DFT results

| Formula | Space group | Case | Method | Result |
|---|---|---|---|---|
| Pt<sub>3</sub>PdGe<sub>2</sub>Si<sub>2</sub> | Pm, no. 6 | uniaxial strain ∥ [100]: -0.8% | DFT (r2SCAN) | distance from Pd to its farthest first-shell neighbor 2.960 Å; average Poisson strain 0.261 % |
| PtPdSe<sub>4</sub> | P2<sub>1</sub>/c, no. 14 | (010) in-plane biaxial strain of -2% | DFT-PBEsol | distance from Pd to its farthest first-shell neighbor 2.440 Å; strain along the (010) plane normal 0.545 % |
| PdNiGeSi | Pmn2<sub>1</sub>, no. 31 | - | DFT-PBE | distance from Pd to its farthest first-shell neighbor 2.837 Å |
| ordered Pd<sub>2</sub>Ge<sub>0.5</sub>Si<sub>0.5</sub> | C2/m, no. 12 | (001) in-plane biaxial strain of -3.6% | DFT-PBEsol | distance from Pd to its farthest first-shell neighbor 3.153 Å; strain along the (001) plane normal 5.214 % |
| Pd3P | Pnma | +1.6% uniaxial strain along [010] | DFT (r2SCAN) | distance from Pd to its farthest first-shell neighbor 2.651 Å; average Poisson strain -0.540 % |
| PdNi<sub>3</sub>Ge<sub>2</sub>Si<sub>2</sub> | Pm, no. 6 | (010) in-plane biaxial strain of -1.5% | DFT-PBE | distance from Pd to its farthest first-shell neighbor 2.866 Å; strain along the (010) plane normal 1.860 % |
| PdNiSi<sub>2</sub> | P2<sub>1</sub>/m, no. 11 | (001) in-plane biaxial strain of -1% | DFT-PBE | distance from Pd to its farthest first-shell neighbor 2.884 Å; strain along the (001) plane normal 1.050 % |
| PdNiTe<sub>4</sub> | P2/m, no. 10 | (001) in-plane biaxial strain of -3% | PBE+D3(BJ) | distance from Pd to its farthest first-shell neighbor 2.708 Å; strain along the (001) plane normal 2.700 % |
| MnFe<sub>2</sub>Pd<sub>3</sub>Ni<sub>6</sub> | Pm, no. 6 | uniaxial strain ∥ [001]: +1.5% | DFT-PBEsol | distance from Pd to its farthest first-shell neighbor 2.710 Å; average Poisson strain -0.480 % |
| Rb2Pd3Se4 | Fddd | +1% uniaxial strain along [010] | DFT (r2SCAN) | distance from Pd to its farthest first-shell neighbor 2.479 Å |
| PdPb<sub>4</sub> | Ccce, no. 68 | uniaxial strain ∥ [010]: +0.5% | DFT-PBEsol | distance from Pd to its farthest first-shell neighbor 2.904 Å; average Poisson strain -0.178 % |
| SrPdGa3 | Cmcm | +3% uniaxial strain along [100] | DFT (r2SCAN) | distance from Pd to its farthest first-shell neighbor 2.578 Å; average Poisson strain -0.855 % |
| Pt<sub>2</sub>PdNiSi<sub>4</sub> | Pm, no. 6 | (001) in-plane biaxial strain of +1.5% | DFT-PBEsol | distance from Pd to its farthest first-shell neighbor 2.857 Å; strain along the (001) plane normal -1.483 % |
| Pt<sub>3</sub>PdGe<sub>4</sub> | Pm, no. 6 | uniaxial strain ∥ [010]: -1% | DFT (r2SCAN) | distance from Pd to its farthest first-shell neighbor 2.996 Å; average Poisson strain 0.342 % |
| B19 TiPd | Pmma | +1.5% uniaxial strain along [010] | DFT-PBE | distance from Pd to its farthest first-shell neighbor 2.934 Å; average Poisson strain -0.406 % |
| CoPtPd<sub>2</sub>Si<sub>4</sub> | Pm, no. 6 | uniaxial strain ∥ [001]: +0.75% | DFT-PBE | distance from Pd to its farthest first-shell neighbor 2.904 Å; average Poisson strain -0.265 % |
| PtPdGeSi | Pm | +1% biaxial strain in the (010) plane | DFT-PBEsol | distance from Pd to its farthest first-shell neighbor 3.071 Å; strain along the (010) plane normal -1.345 % |
| PdPt3SiGe3 | Pm | +1.6% biaxial strain in the (010) plane | DFT-PBEsol | distance from Pd to its farthest first-shell neighbor 3.051 Å; strain along the (010) plane normal -1.949 % |
| Fe<sub>2</sub>PtPd<sub>3</sub>Ni<sub>2</sub> | Pmm2, no. 25 | (001) in-plane biaxial strain of +0.8% | DFT-PBEsol | distance from Pd to its farthest first-shell neighbor 2.740 Å; strain along the (001) plane normal -0.953 % |
| PtPd<sub>2</sub>NiGe<sub>4</sub> | Pm, no. 6 | (001) in-plane biaxial strain of +1% | DFT-PBE | distance from Pd to its farthest first-shell neighbor 3.004 Å; strain along the (001) plane normal -1.125 % |
| MnPtPdNi | Pmmm, no. 47 | - | DFT-PBEsol | distance from Pd to its farthest first-shell neighbor 2.689 Å |
| Pd<sub>2</sub>Ag<sub>7</sub>Cu<sub>3</sub>Sn<sub>4</sub> | Pm, no. 6 | uniaxial strain ∥ [001]: -3.6% | DFT-PBEsol | distance from Pd to its farthest first-shell neighbor 3.083 Å; average Poisson strain 1.571 % |
| Pd<sub>5</sub>In<sub>3</sub> | Pbam, no. 55 | (010) in-plane biaxial strain of +1% | DFT-PBE | distance from Pd to its farthest first-shell neighbor 3.379 Å; strain along the (010) plane normal -0.964 % |
| Fe<sub>7</sub>Pd | Cmmm, no. 65 | uniaxial strain ∥ [100]: +2% | DFT-PBE | distance from Pd to its farthest first-shell neighbor 3.001 Å; average Poisson strain -0.774 % |
| Pt3PdSi4 | Pm | +1.2% biaxial strain in the (100) plane | DFT-PBEsol | distance from Pd to its farthest first-shell neighbor 2.923 Å; strain along the (100) plane normal -1.075 % |
| IrRhPd<sub>2</sub> | C2/m, no. 12 | uniaxial strain ∥ [001]: -1% | DFT-PBEsol | distance from Pd to its farthest first-shell neighbor 2.725 Å; average Poisson strain 0.317 % |
| orthorhombic palladium monosilicide | - | (010) in-plane biaxial strain of +4.5% | DFT-PBEsol | distance from Pd to its farthest first-shell neighbor 2.988 Å; strain along the (010) plane normal -7.394 % |
| orthorhombic palladium monogermanide | - | (010) in-plane biaxial strain of +2% | DFT-PBEsol | distance from Pd to its farthest first-shell neighbor 3.009 Å; strain along the (010) plane normal -3.467 % |
| FePtPdNi | Pmmm | +2% uniaxial strain along [001] | DFT-PBE | distance from Pd to its farthest first-shell neighbor 2.747 Å; average Poisson strain -0.679 % |
| MnFePd3Ni3 | Pmm2 | +2.4% uniaxial strain along [001] | DFT-PBEsol | distance from Pd to its farthest first-shell neighbor 2.678 Å; average Poisson strain -0.863 % |
| Pd<sub>2</sub>Ni<sub>2</sub>GeSi<sub>3</sub> | Pm, no. 6 | (001) in-plane biaxial strain of -1.5% | DFT-PBEsol | distance from Pd to its farthest first-shell neighbor 2.882 Å; strain along the (001) plane normal 1.883 % |
| PdNi<sub>2</sub> | Immm, no. 71 | (010) in-plane biaxial strain of +2% | DFT-PBEsol | distance from Pd to its farthest first-shell neighbor 2.657 Å; strain along the (010) plane normal -2.899 % |